Calculations on K3AsSe3 (P213) with HSE06 yield a theoretical Eg of 3.01 eV.
Calculations on Cs3SbO4 (P21/m) with HSE06 yield a theoretical Eg of 4.55 eV.